Computed values

[r²SCAN] Sr2Pd4Ga3Bi (P-4m2): elastic constant C11 = 114 GPa, elastic constant C12 = 57.1 GPa, elastic constant C13 = 74.7 GPa, elastic constant C33 = 108 GPa, elastic constant C44 = 24.7 GPa, elastic constant C66 = 15.8 GPa
[r²SCAN] Tc₂O₂F₃ (#15): total magnetic moment per atom = 0.00 Bohr magnetons per atom
[r²SCAN] ordered Cd₀.₅Zn₀.₅F₂ (#88): electron effective mass for density of states calculations = 0.43 m₀, NC (300 K) = 7e+18 cm⁻³, splitting between the lowest and second-lowest conduction bands = 4.61 eV, effective mass (holes) = 8.0 m₀, density of states effective mass of holes = 16 m₀, effective density of states in the valence band at room temperature = 1.6e+21 cm⁻³
[r²SCAN] Ba₂PtPuO₆ (#12): total magnetic moment per atom = 0.20 Bohr magnetons per atom
[HSE06] Li3SbSe3 (R3c): computed band gap = 2.81 eV
[r²SCAN] BaGaAl (#8): volume-normalised absorption cross-section of a small spherical particle in water over 400–700 nm = 13 μm²/μm³, volume-normalised absorption cross-section of a small spherical particle in water over 700–1350 nm = 5.6 μm²/μm³
[r²SCAN] Cs₂GeTe₃O₁₂ (#166): basal-plane hole effective mass = 3.9 m₀, hole effective mass along c = 2.1 m₀
[r2SCAN+rVV10] La₃CTe₂ (#15): width of the hyperbolic region = 0.01 eV, average imaginary part of the interband relative permittivity (800–2500 nm) = 2.7